| formula | case | theory | remark | nuclear quadrupole coupling constant C_Q of ²H [MHz] | η (EFG) |
|---|---|---|---|---|---|
| amorphous InGaZnO4 of low density (5.53 g/cm³) | H atom (neighbours Ga at 1.60 Å (which has 3 O), In at 2.20 Å (5 O); nearest O at 2.62 and 2.69 Å) at an O vacancy holding two H (charge +2; as one H on metal and a hydroxyl; the missing O was bonded to 1 In and 2 Ga; nearest metals Ga at 1.7 Å, In at 2.2 Å, Ga at 2.5 Å, Zn at 3.0 Å and Ga at 3.5 Å) | HSE06 on r2SCAN geometries | such values missed their lab check, which had only other elements; a learned potential made the glass | 0.069 | 0.15 |